Simulation summary

## bixbyite Y2O3, F_{O} defect, charge +1, atom: Y with 5 O at 2.19 to 2.31 Å and 1 F at 2.39 Å, 2.4 Å from the defect
r2SCAN ΔSCF results
remark: such values missed their lab check, which had only other elements
core-level Y 3d binding-energy shift (relative to the same site in the perfect crystal): 0.58 eV
core-level Y 3d binding-energy shift (relative to the mean over Y's sites in the perfect crystal): 0.55 eV
initial-state part of the Y 3d shift (relative to the same site in the perfect crystal): 0.54 eV
final-state (screening) part of the Y 3d shift (relative to the same site in the perfect crystal): 0.04 eV